DFT results

4H-silicon carbide, complex of interstitial F and a C interstitial (F_i–C_i), lowest-energy structure taken separately for each charge
functional: HSE
remark: the spin is unsure; not checked against measurements
(−1/−2) level relative to the valence band maximum: 2.61 eV
pressure coefficient of ε(-1/-2) − E_V: 4 meV/GPa
pressure coefficient of E_C − ε(-1/-2): -1 meV/GPa

rutile GeO2 (P42/mnm), interstitial Ag
functional: r2SCAN with HSE06 band edges + a hydrogenic model with r2SCAN's band mass
remark: a lower state may be missing; less sure for a partly filled d or f shell; the host's gap may be too narrow
(+1/0) level relative to the valence band maximum: 3.73 eV
(+1/0) level's depth below the conduction band minimum: 0.02 eV

amorphous AlN with one added Sr atom, mean of per-cell minimum-energy sites
functional: r2SCAN+rVV10 on r2SCAN geometries
remark: not checked against measurements; a learned potential made the glass; a charge between them is left out, as it didn't stay on the guest
(+2/0) level relative to the valence band maximum: 1.86 eV

quartz (silica) (#154), complex of a Sn-on-Si substitution and a P-on-Si substitution (SnSi–PSi), N↑ − N↓ equivalent to 1 μB at q = 0 and 0 μB at q = -1, higher-lying local minimum at q = -1
functional: HSE
(0/−1) level relative to the valence band maximum: 5.28 eV
(0/−1) level's depth below the conduction band minimum: 2.55 eV

bixbyite In2O3 (Ia-3), Al on In's site next to Mo on In's site, in its lowest form at each charge
functional: DD-r2SCAN
remark: its two charges lie on unlike sites or axes; not checked against measurements
(+3/+2) level relative to the valence band maximum: 1.91 eV
pressure coefficient of ε(+3/+2) − E_V: -14 meV/GPa
pressure coefficient of E_C − ε(+3/+2): 49 meV/GPa

rhombohedral YOF (R-3m), As on O's site
functional: DD-RSH-CAM
remark: a charge may not be stable; the host's gap may be too wide; this method missed its lab check
(+1/0) level relative to the valence band maximum: 4.46 eV
(+1/0) level's depth below the conduction band minimum: 4.07 eV
(0/−1) level relative to the valence band maximum: 4.55 eV
(0/−1) level's depth below the conduction band minimum: 3.97 eV

cubic yttrium oxide (#206), complex of a missing O atom and a Hf-on-Y substitution (VO–HfY), lowest-energy structure taken separately for each charge
functional: DD-r2SCAN
remark: not checked against measurements
(+1/0) level relative to the valence band maximum: 5.80 eV
pressure coefficient of ε(+1/0) − E_V: 10 meV/GPa
pressure coefficient of E_C − ε(+1/0): 19 meV/GPa

amorphous LaAlO3 with one added Ti atom, mean of per-cell minimum-energy sites
functional: r²SCAN
remark: not checked against measurements; a learned potential made the glass
(+4/+3) level relative to the valence band maximum: 2.52 eV
(+3/+2) level relative to the valence band maximum: 3.28 eV

amorphous Hf2Si2O5N2 with one added Ni atom, mean of per-cell minimum-energy sites
functional: r²SCAN
remark: not checked against measurements; a learned potential made the glass
(+2/+1) level relative to the valence band maximum: 1.57 eV
(+1/0) level relative to the valence band maximum: 1.72 eV
(0/−1) level relative to the valence band maximum: 2.95 eV

rhombohedral lanthanum aluminate, Cu-on-Al substitution (CuAl), total magnetic moment 1 μB for q = +1 and 2 μB for q = 0
functional: DD-r2SCAN
(+1/0) level relative to the valence band maximum: 0.36 eV
(+1/0) level's depth below the conduction band minimum: 5.88 eV

β-gallium oxide, complex of a missing O atom and a C-on-O substitution (VO–CO), at O sites with 3 Ga neighbors (average 1.91 Å) and 4 Ga neighbors (average 2.01 Å), spin moment 1 μB in the -1 charge state and 0 μB in the -2 charge state, with the -2 charge state in a metastable structure
functional: HSE
remark: one charge is never the lowest (negative U)
(−1/−2) level relative to the valence band maximum: 3.88 eV
(−1/−2) level's depth below the conduction band minimum: 0.33 eV

cubic scandium oxide (#206), Si-on-O substitution (SiO)
functional: r2SCAN with HSE06 band edges
remark: the host's gap may be too narrow
(+3/0) level relative to the valence band maximum: 3.66 eV
(+3/0) level's depth below the conduction band minimum: 2.03 eV